DFT results

Formula & Symmetry & Case & Method & Remark & Result \\
\hline
aqueous conversion of [MoO2(C3H2O4)(C3H3O4)(H2O)]⁻ (distorted octahedral, singlet, ligand bound by 3 carboxyl O, protonated at carboxyl O) to [MoO2(C3H3O4)2(OH)]⁻ (octahedral, singlet, ligand bound by 3 carboxyl O, protonated at carboxyl O ×2) & - & balanced by liquid water; ligand, in any protonation state: malonate & PBE0-D3(BJ)/SMD//B3LYP-D4 with no outer waters & not checked against measurements & standard Gibbs energy change at 25 °C -1.7 kJ/mol \\
dissociation of gaseous MgH(NiPr$_{2}$) into MgH and NiPr$_{2}$ & - & - & B2GP-PLYP-D3(BJ)//ωB97X-D3(BJ) & not checked against measurements & bond strength (BDE, 0 K) 3.12 eV \\
Ru(10$\bar{1}$0) with 6.5×10¹⁴ Cl/cm² on its terrace & - & etch step *RuCl3 + *Cl → RuCl4(g) (the Ru is an adatom, and takes Cl from the terrace), simulation cell with a 0.92 nm² cross-section parallel to the surface & transition-state theory on RPBE//r²SCAN+rVV10 & not checked against measurements; its electronic state is in doubt; r2SCAN+rVV10's magnetism here may be an artefact; the products lie above the transition state & log10 k for crossing the barrier at 25 °C (k in s⁻¹) 4.2; log10 k for crossing the barrier at 250 °C (k in s⁻¹) 7.7; log10 k for crossing the barrier at 600 °C (k in s⁻¹) 9.5 \\
amorphous Al$_{2}$O$_{3}$ layer on beta-Ga$_{2}$O$_{3}$($\bar{2}$01) & - & Al atom (bonded to 5 O at 1.80 to 1.90 Å; 3.4 Å from the defect's centre; 4.0 Å into the amorphous Al2O3 from the interface) at an O vacancy (charge 0; 1.9 Å into the amorphous Al2O3 from the interface) in a stack & PBEsol ΔSCF on HSE06 geometries & atoms' shifts narrowly missed their lab check; one small model of the interface; the glass has partly ordered; the frozen core made Al's shifts 12% off in test molecules & ΔBE (Al 2p, same atom, with defect minus without) -0.08 eV; Al 2p ΔBE, initial-state part (with defect minus without, same atom) -0.01 eV; Al 2p ΔBE, final-state part (with defect minus without, same atom) -0.07 eV \\
α-Al$_{2}$O$_{3}$ & - & Ti interstitial defect & r²SCAN with HSE06 band edges & a lower state may be missing; less sure for a partly filled d or f shell; a charge may not be stable; the host's gap may be too narrow & (0/2-) charge transition level above the VBM 7.93 eV; (0/2-) charge transition level below the CBM 0.18 eV \\
a Ga vacancy near the interface of pseudomorphic In0.5Ga0.5As on InP(001) & - & 5.2 Å into the In0.5Ga0.5As from interface 1, at a site bonded to 4 As & HSE06 & one site in one model; one charge is only metastable; this method missed its lab check & -2/-3 trap level above the In$_{0.5}$Ga$_{0.5}$As valence band edge 0.54 eV; E$_{c}$ − E(-2/-3), In$_{0.5}$Ga$_{0.5}$As -0.03 eV; -2/-3 trap level above the InP valence band edge 1.01 eV; E$_{c}$ − E(-2/-3), InP 0.31 eV \\
NbB$_{2}$ & P6/mmm & F at a vacancy trap on the B sublattice, F at a site neighboring 1 B & r2SCAN & the real crystal is probably full of vacancies, unlike this ideal one & minimum F-B distance 1.46 Å; distance from F to the nearest ideal B lattice site (vacant) 0.81 Å \\
dissociation of adsorbed HCOOH to adsorbed CHOH and O on Mo(321) with 1.8 preadsorbed acetylacetonate ligands per nm² & - & 1.67 nm² cell, acac: acetylacetonate & harmonic transition-state theory on r²SCAN+rVV10//rev-vdW-DF2 & the same calculation in rev-vdW-DF2 missed its lab check on clean surfaces' barriers; the layer has a lower arrangement that the search missed; any barrier to entering the layer is left out & log10 γ (reaction probability per gas-phase collision with the surface, no blocking by the layer, 300 °C) 0.0 \\
HfCp(NMe2)3 adsorbed on hydroxylated monoclinic HfO2(001), with 7.6 bridging OH per nm² & - & non-dissociative adsorption, θ = 0.95 nm⁻² & RPBE-D3//r²SCAN+rVV10 & not checked against measurements; partly dissociated, with a bond stretched by over 18%; at best metastable, as a reacted form is lower in r2SCAN+rVV10 & E$_{ads}$ (negative for stable adsorption) -0.90 eV \\
cubic ZnSe & - & As-for-Zn substitution, q = +1, defect density 1×10²⁰ cm⁻³, RTA at 300 K, without phonon-carrier scattering & PBEsol (partly with r²SCAN force constants) + T-matrix and Boltzmann transport & the same calculation in r2SCAN missed its lab check on dopants that give free carriers; the defect's scattering is probably a little low; from a small supercell, whose images affect the defect strongly & frequency below which phonons carry 50% of the heat 1.2 THz; phonon mean free path Λ corresponding to a normalized cumulative thermal conductivity of 50% 75 nm \\
V_Si near the SiO$_{2}$/Si(111) interface & - & 7.8 Å into the Si from interface 2, Si coordination 4 & HSE06 & one site in one model; this method missed its lab check & a$_{iso}$ (29Si, atom with the most spin, q = -1) -356.9 MHz \\
polar orthorhombic (Pca21) HfO$_{2}$ with Sc on 6.25% of the cation sites and compensating vacancies on 1.56% of the O sites & - & in-plane lattice fixed to the polar phase's (001) plane at 0% biaxial strain, most stable orientation of this phase, one Hf$_{30}$Sc$_{2}$O$_{63}$ special quasirandom structure & HSE06 on r²SCAN+rVV10 geometries & not checked against measurements & film energy relative to the polar orthorhombic phase (Pca2_1) film 0.0 meV per formula unit \\